a-HfO2 with an OH site density of 6.7 sites/nm², reaction O-[C3H9Si]* + InCp → O-In* + [C3H9Si]C5H5 (InCp = (cyclopentadienyl)indium) at a full inhibitor layer of (dimethylamino)trimethylsilane (bound by SiMe3(NMe2) + H* → SiC3H9* + C2H7N; 2.5 per nm²), 1.19 nm² supercell; HSE06-D3(BJ)//r²SCAN+rVV10 (remark: not checked against measurements; one patch of a glass that a learned potential made); ΔEr for forming the adsorbed products from the non-interacting reactants: 0.34 eV; ΔE, separated reactants → separated products: 0.77 eV
OH-terminated α-cristobalite SiO2(101) (single silanols, 4.9 OH/nm²), reaction Mo(PhEt)2 → Mo(PhEt)* + PhEt (Mo(PhEt)2 = bis(ethylbenzene)molybdenum), lateral cell area 1.63 nm², under 10 Pa of gas; transition-state theory on ωB97M-V//r²SCAN+rVV10 (remark: r2SCAN+rVV10 missed its lab check on sticking probabilities; a lower path may exist; the adsorbed product is no minimum; the products lie above the transition state); lg(r_net / s⁻¹) per site, competing pathways excluded, T = 150 °C: -23.7; lg(r_net / s⁻¹) per site, competing pathways excluded, T = 250 °C: -18.4; lg(r_net / s⁻¹) per site, competing pathways excluded, T = 350 °C: -15.0; lg(r_net / s⁻¹) per site, competing pathways excluded, T = 450 °C: -12.8
clean Cu(111) surface, (cyclopentadienyl)trimethoxohafnium adsorbed on a full inhibitor layer of butanethiol (bound by BuSH → C4H9S* + ½ H2; 6.1 per nm²), less one molecule per cell,, 1.48 nm² supercell; r²SCAN+rVV10 (remark: not checked against measurements); E_ads of the molecule (negative = bound): -0.83 eV
a-Al2O3 with an OH site density of 7.2 sites/nm², reaction O-H* + ZnEt2 → O-ZnEt* + C2H6 (ZnEt2 = diethylzinc) at a full inhibitor layer of aniline (bound by aniline + OH* → C6H6N* + H2O; 4.5 per nm²), lateral cell area 1.11 nm², under 10 Pa of gas; transition-state theory on ωB97M-V//r²SCAN+rVV10 (remark: not checked against measurements; one patch of a glass that a learned potential made; the slab has a lower form; with estimated vibrations); Arrhenius parameter Ea for the rate constant from the adsorbed state at 250 °C: 1.79 eV; base-10 logarithm of the unimolecular rate constant from the adsorbed state in s⁻¹ at 250 °C: -5.6; log10 kr (reverse reaction, kr in s⁻¹) at 250 °C: -13.6; log10 of the reaction probability per surface collision at 250 °C: -18.5
amorphous Si3N4 film surface with NH2 and NH site densities of 4.3 and 4.3 nm⁻², respectively, reaction N-H* + HfCl4 → N-HfCl3* + HCl at a full inhibitor layer of (3-aminopropyl)triethoxysilane (bound by APTES → SiC9H22NO3* + H*; 1.7 per nm²), lateral cell area 1.16 nm², under 10 Pa of gas; transition-state theory on ωB97M-V//r²SCAN+rVV10 (remark: not checked against measurements; its edge-sharing tetrahedra may be unusually reactive; one patch of a glass that a learned potential made; other bonds change too; the reference layer relaxed to a lower form; the slab has a lower form; with estimated vibrations); lg(r_net / s⁻¹) per site, competing pathways excluded, T = 150 °C: -5.1; lg(r_net / s⁻¹) per site, competing pathways excluded, T = 250 °C: -1.3; lg(r_net / s⁻¹) per site, competing pathways excluded, T = 350 °C: 1.2
(2×2)-O/Ru(0001) with 1/4 ML of O at hcp sites, reaction HfCl4 → HfCl3* + Cl* at a full inhibitor layer of butanethiol (bound by BuSH → C4H9S* + ½ H2; 5.7 per nm²), less one molecule per cell,, lateral cell area 1.76 nm², under 10 Pa of gas; transition-state theory on optB88-vdW//r²SCAN+rVV10 (remark: not checked against measurements; from a constrained structure, not a true saddle; the inhibitors move aside, over an unknown barrier; the reference layer relaxed to a lower form; the top may be a constrained point on the way into the layer; with estimated vibrations); Arrhenius parameter Ea for the rate constant from the adsorbed state at 250 °C: 0.87 eV; base-10 logarithm of the unimolecular rate constant from the adsorbed state in s⁻¹ at 250 °C: 3.7; log10 kr (reverse reaction, kr in s⁻¹) at 250 °C: 5.1; log10 of forward reaction events per site per second at 250 °C, disregarding the reverse reaction: -4.8
amorphous WO3 with 4.1 OH per nm² (a model of tungsten's native oxide), carrying the product of O-H* + MoCp2H2 → O-MoH2(C5H5)* + CpH, H2 adsorbed, 1.46 nm² cell; rev-vdW-DF2//r²SCAN+rVV10 (remark: not checked against measurements; one patch of a glass that a learned potential made); E_ads of the molecule (negative = bound): -0.10 eV
bare TiN(100), reaction ZrCp(NMe2)3 → Zr(C5H5)(NMe2)2* + NMe2* (ZrCp(NMe2)3 = (cyclopentadienyl)tris(dimethylamido)zirconium), 1.16 nm² cell, gas at 10 Pa; transition-state theory on rev-vdW-DF2//r²SCAN+rVV10 (remark: this method missed its lab check on sticking probabilities; a higher saddle may lie on the way; a structure isn't fully relaxed; crowded by its periodic images); Arrhenius parameter Ea for the rate constant from the adsorbed state at 250 °C: 0.80 eV; base-10 logarithm of the unimolecular rate constant from the adsorbed state in s⁻¹ at 250 °C: 4.7; log10 kr (reverse reaction, kr in s⁻¹) at 250 °C: -1.0; log10 of forward reaction events per site per second at 250 °C, disregarding the reverse reaction: 3.0
bare NiSi(010) surface, indexed in Pnma with b as the shortest axis, MoCl5 adsorbed on a full inhibitor layer of butanethiol (bound by BuSH → C4H9S* + H*; 4.4 per nm²), less one molecule per cell,, 1.13 nm² supercell; rev-vdW-DF2//r²SCAN+rVV10 (remark: not checked against measurements; includes a rearrangement of the surface; the reference layer relaxed to a lower form; the slab has a lower form); E_ads of the molecule (negative = bound): -1.57 eV
model Ru native oxide: disordered RuO2 overlayer on Ru(0001), 3.8 OH per nm², reaction C3H9OSi* + H2 → C3H10OSi + H* at a full inhibitor layer of (dimethylamino)trimethylsilane (bound by SiMe3(NMe2) + H* → SiC3H9* + C2H7N; 2.5 per nm²), 1.57 nm² supercell; rev-vdW-DF2//r²SCAN+rVV10 (remark: r2SCAN+rVV10 missed its lab check on layers' densities and losses; an unconfirmed saddle; its electronic state is in doubt; one patch of a glass that a learned potential made; the saddle covers only part of the step; the top comes before the co-reactant splits); apparent activation energy relative to the separated reactants: 0.27 eV; largest on-path barrier, referenced to a local minimum along the path: 0.13 eV
Ge(100)-2×1:H, with a single H on every dimer atom, reaction Ru(EtCp)2 → Ru(EtCp)* + EtCp* (with further changes of bonds; Ru(EtCp)2 = bis(ethylcyclopentadienyl)ruthenium), lateral cell area 1.28 nm², under 10 Pa of gas; transition-state theory on r²SCAN+rVV10 (remark: this method missed its lab check on sticking probabilities; a lower path may exist; other bonds change too; with estimated vibrations); lg(r_net / s⁻¹) per site, competing pathways excluded, T = 150 °C: -30.5; lg(r_net / s⁻¹) per site, competing pathways excluded, T = 250 °C: -24.6; lg(r_net / s⁻¹) per site, competing pathways excluded, T = 350 °C: -20.6; lg(r_net / s⁻¹) per site, competing pathways excluded, T = 450 °C: -17.7
distorted cubic TaN(100), bare, reaction Mo(C6H6)2 → Mo(C6H6)* + C6H6*, 1.54 nm² supercell; optB88-vdW//r²SCAN+rVV10 (remark: not checked against measurements; a structure isn't fully relaxed; its electronic state is in doubt; the ideal slab's distortion is peculiar to this cell); ΔEr for forming the adsorbed products from the non-interacting reactants: -3.78 eV
amorphous TiO2 with 4.1 OH per nm², carrying the product of O-H* + MoO2(acac)2 → O-MoO2(acac)* + Hacac, reaction MoO2(acac)* + H2 → MoHO(OH)(acac)*, 1.46 nm² cell, gas at 10 Pa; transition-state theory on rev-vdW-DF2//r²SCAN+rVV10 (remark: not checked against measurements; one patch of a glass that a learned potential made; the precursor's own reaction is doubtful; the product can fall back, so it assumes a further step that takes 1 s; with estimated vibrations); lg(r_net / s⁻¹) per site, competing pathways excluded, T = 150 °C: -21.5; lg(r_net / s⁻¹) per site, competing pathways excluded, T = 250 °C: -19.5; lg(r_net / s⁻¹) per site, competing pathways excluded, T = 350 °C: -18.1; lg(r_net / s⁻¹) per site, competing pathways excluded, T = 450 °C: -17.1
bare CoSi2(111) slab with a Si-Co-Si top trilayer, reaction aniline → C6H6N* + H* (by C-H scission), 1.10 nm² supercell; rev-vdW-DF2//r²SCAN+rVV10 (remark: r2SCAN+rVV10 missed its lab check on barriers); energy barrier with respect to the adsorbed state: 0.91 eV; apparent activation energy relative to the separated reactants: -0.13 eV
bare W(110), HfCl4 adsorbed on a full inhibitor layer of 1-octanethiol (bound by OctSH → C8H17S* + ½ H2; 6.1 per nm²), 1.48 nm² cell; r²SCAN+rVV10; shortest distance from the molecule's Hf to an inhibitor's H: 2.84 angstrom; height of the precursor Hf atom above the topmost heavy atom of the undisturbed layer: 3.6 angstrom; Q_Bader(adsorbate): -0.01 e
wurtzite CoO(0001) with 5.7 bridging OH per nm² (a model of cobalt's native oxide), carrying the product of Mo(CO)6 → Mo(CO)5* + CO, reaction Mo(CO)5* + H2 → Mo(CO)4(H2)* + CO, 1.40 nm² cell, gas at 10 Pa; transition-state theory on optB88-vdW//r²SCAN+rVV10 (remark: not checked against measurements; a lower path may exist; the ligand could probably leave far faster unaided; this method nearly closes the oxide's gap); Arrhenius parameter Ea for the rate constant from the adsorbed state at 250 °C: 0.52 eV; base-10 logarithm of the unimolecular rate constant from the adsorbed state in s⁻¹ at 250 °C: 7.8; log10 kr (reverse reaction, kr in s⁻¹) at 250 °C: 12.7; log10 of the reaction probability per surface collision at 250 °C: -9.9
model native oxide of Cu: Cu2O(100), bridging OH coverage 5.6 per nm², reaction butanal → butanal* (bound by its C and its O, with one of the surface's OH pulled off it and onto the C), lateral cell area 1.43 nm², under 10 Pa of gas; transition-state theory on optB88-vdW//r²SCAN+rVV10 (remark: r2SCAN+rVV10 missed its lab check on sticking probabilities; the product can fall back, so it assumes a further step that takes 1 s); lg(r_net / s⁻¹) per site, competing pathways excluded, T = 150 °C: -6.2; lg(r_net / s⁻¹) per site, competing pathways excluded, T = 250 °C: -7.8; lg(r_net / s⁻¹) per site, competing pathways excluded, T = 350 °C: -8.9; lg(r_net / s⁻¹) per site, competing pathways excluded, T = 450 °C: -9.7
clean Pt(111) surface, reaction C5H4N* + H2O → pyridine + OH* at a full inhibitor layer of pyridine (bound by pyridine → C5H4N* + ½ H2; 4.2 per nm²), lateral cell area 1.67 nm², under 10 Pa of gas; transition-state theory on rev-vdW-DF2//r²SCAN+rVV10 (remark: r2SCAN+rVV10 missed its lab check on layers' densities and losses; the loss may only thin the layer); lg(r_net / s⁻¹) per site, competing pathways excluded, T = 150 °C: -15.2; lg(r_net / s⁻¹) per site, competing pathways excluded, T = 250 °C: -12.1; lg(r_net / s⁻¹) per site, competing pathways excluded, T = 350 °C: -10.0; lg(r_net / s⁻¹) per site, competing pathways excluded, T = 450 °C: -8.5
bare Mo(110), reaction Ru(cymene)(chd) → C16H21Ru* + H* (by C-H scission; Ru(cymene)(chd) = (1,3-cyclohexadiene)(p-cymene)ruthenium), 1.12 nm² cell; optB88-vdW//r²SCAN+rVV10 (remark: r2SCAN+rVV10 missed its lab check on barriers; crowded by its periodic images); apparent activation energy relative to the separated reactants: -2.87 eV
a-Ta2O5 with an OH site density of 4.7 sites/nm², H2O adsorbed on a full inhibitor layer of ethanol (bound by EtOH + OH* → C2H5O* + H2O; 4.7 per nm²), lateral cell area 1.27 nm², under 10 Pa of gas; transition-state theory on HSE06-D3(BJ)//r²SCAN+rVV10 (remark: r2SCAN+rVV10 missed its lab check on layers' densities and losses; one patch of a glass that a learned potential made; the slab has a lower form); log10 of the equilibrium fractional coverage by the intact molecule at 250 °C, ignoring reactions: -7.5
amorphous MoO3 with 4.1 OH per nm² (a model of molybdenum's native oxide), carrying the product of Ru(cymene)(chd) → Ru(cymene)* + chd, reaction Ru(cymene)* + H2 → RuH(cymene)* + H* (with that H on an atom that held the fragment), 1.46 nm² supercell; optB88-vdW//r²SCAN+rVV10 (remark: not checked against measurements; a lower path may exist; from a constrained structure, not a true saddle; one patch of a glass that a learned potential made; the precursor's own reaction is doubtful); apparent activation energy relative to the separated reactants: 0.13 eV
hydroxylated m-ZrO2(-111) slab carrying 4.5 bridging OH per nm², reaction Ru(acac)2(CO)2 → Ru(acac)2(CO)* + CO (Ru(acac)2(CO)2 = bis(acetylacetonato)dicarbonylruthenium), 1.33 nm² supercell; HSE06-D3(BJ)//r²SCAN+rVV10 (remark: r2SCAN+rVV10 missed its lab check on barriers; crowded by its periodic images; includes a rearrangement of the surface; the adsorbed molecule has a nearly broken bond); energy barrier with respect to the adsorbed state: 2.66 eV
hydroxylated wurtzite ZnO(0001), with 5.6 bridging OH per nm², reaction O-H* + Ru(dmbd)(CO)3 → O-Ru(CO)3(dmbd·H)* (Ru(dmbd)(CO)3 = tricarbonyl(2,3-dimethylbutadiene)ruthenium), 1.08 nm² cell; optB88-vdW//r²SCAN+rVV10 (remark: r2SCAN+rVV10 missed its lab check on barriers; a lower path may exist; a lower, reacted state exists; the polar slab has an unscreened field); energy barrier with respect to the adsorbed state: 1.61 eV
Si0.5Ge0.5(100)-2×1 surface with one chlorine atom bonded to each end of every dimer, reaction Cl* + PH2(tBu) → PH(tBu)* + HCl (PH2(tBu) = (tert-butyl)phosphine), lateral cell area 1.22 nm², under 10 Pa of gas; transition-state theory on r²SCAN+rVV10 (remark: this method missed its lab check on sticking probabilities; a lower, reacted state exists; one random arrangement of the alloy); Arrhenius parameter Ea for the rate constant from the adsorbed state at 250 °C: 0.73 eV; log10 of the prefactor of the reaction from the adsorbed state in s⁻¹ at 250 °C: 13.4; base-10 logarithm of the unimolecular rate constant from the adsorbed state in s⁻¹ at 250 °C: 6.4; log10 kr (reverse reaction, kr in s⁻¹) at 250 °C: 12.8; log10 of the reaction probability per surface collision at 250 °C: -9.2